Simulation summary

DFT (PBEsol) run on Ti2Pt2NiCuAl2 [P-4m2], at 2.5 GPa finished: calculated band gap = 0.00 eV
DD-r2SCANH run on As4BaMg2Sr3 [Cm], +1.5% uniaxial strain along [001] finished: calculated band gap = 2.00 eV
AM05 run on AsB4P2Sb [Amm2], at 7.5 GPa finished: calculated band gap = 0.45 eV
HSE12s run on Na3LiCu4S4 [C2/m] finished: calculated band gap = 1.80 eV